DFT results

Formula & Symmetry & System & Functional & Remark & Result \\
\hline
Cu$_2$NiPd$_8$ & C2/m, no. 12 & - & r²SCAN & - & states at the Fermi level per eV per atom of its element (Ni 3d) 0.76; states at the Fermi level per eV per atom of its element (Pd 4d) 0.95; states at the Fermi level per eV per atom of its element (Cu 3d) 0.31 \\
Ca2CuAu3Al4 & P-4m2 & - & r²SCAN & - & shear modulus 21.3 GPa; universal anisotropy index 1.0 \\
C$_4$IrLa$_3$ & C2/m, no. 12 & iridium-193 Mössbauer spectra & r²SCAN & - & quadrupole splitting (Ir) -9.28 mm/s; field gradient Vzz (Ir) -59.7 ×10²¹ V/m²; field gradient's asymmetry (Ir) 0.22 \\
P6$_3$/mmc CuS(0001)/I4/mmm Bi$_2$O$_2$Se(101) stack & - & - & r²SCAN+rVV10 & this method failed a lab check: work of separation & work of separation 0.51 J/m² \\
o-silicon diphosphide & Pbam, no. 55 & - & r²SCAN + SOC & - & undoped Seebeck coefficient (a, 600 K) 407 μV/K; undoped Seebeck coefficient (c, 600 K) -1072 μV/K \\
IrSc$_2$Y & Cmcm, no. 63 & iridium-193 Mössbauer spectra & r²SCAN & - & quadrupole splitting (Ir) 3.78 mm/s; field gradient Vzz (Ir) 21.3 ×10²¹ V/m²; field gradient's asymmetry (Ir) 0.98 \\
Co$_4$Pd$_2$Pt & Cmmm, no. 65 & - & r²SCAN + SOC & - & magnetic anisotropy constant 0.17 MJ/m³; magnetic anisotropy energy 0.023 meV per magnetic atom; magnetic anisotropy field 0.37 T \\
Hg$_2$NpO$_6$Pd & C2/m, no. 12 & - & r²SCAN+U & - & field gradient Vzz (Hg) -29.6 ×10²¹ V/m²; field gradient's asymmetry (Hg) 0.71; quadrupole coupling size (Hg) 277 MHz; highest NQR line (Hg) 150 MHz \\
cadmium disulfate (CdS$_2$O$_7$) & P2$_1$/c, no. 14 & evaluated at temperature T = 300 K & r²SCAN & - & frequency below which heat is carried (50%) 35 cm-1; frequency below which heat is carried (90%) 125 cm-1 \\
La2Zr2O7 & Fd-3m & - & r²SCAN & - & electron polaron mass 2.8 m_e \\
NiPd$_3$S$_4$ & P4$_2$/m, no. 84 & hole carriers & HSE06 + SOC & - & Seebeck coefficient at 300 K (doping 1e+18 per cm³) 508 μV/K; Seebeck coefficient at 300 K (doping 1e+19 per cm³) 312 μV/K; Seebeck coefficient at 300 K (doping 1e+20 per cm³) 139 μV/K; Seebeck coefficient at 300 K (doping 1e+21 per cm³) 80 μV/K \\
MnS$_4$SrY & P$\bar{1}$, no. 2 & - & r²SCAN & - & distance to the next valence band of its spin 0.01 eV \\
YMnAu4 & P4/mmm, tetragonal & - & r²SCAN + SOC & - & magnetic anisotropy constant -0.11 MJ/m³; magnetic anisotropy energy -0.075 meV per magnetic atom \\
AgIr$_2$Y$_2$ & Immm, no. 71 & - & r²SCAN & - & field gradient Vzz (Ir) 20.6 ×10²¹ V/m²; field gradient's asymmetry (Ir) 0.90; quadrupole coupling size (Ir) 407 MHz; highest NQR line (Ir) 229 MHz \\
wolframite indium tantalate & - & chromium dopant on a tantalum site (Cr$_\text{Ta}$), under the most favorable growth conditions for the defect & r²SCAN with HSE06 band edges & further charges may be stable & formation energy with Fermi level at valence band top (charge +1) -0.49 eV; formation energy with Fermi level at valence band top (charge 0) 1.45 eV \\
BaBr$_5$HgRb & C2/c, no. 15 & - & r²SCAN+rVV10 & - & field gradient Vzz (Hg) -8.22 ×10²¹ V/m²; field gradient's asymmetry (Hg) 0.62; quadrupole coupling size (Hg) 76.9 MHz; highest NQR line (Hg) 40.8 MHz \\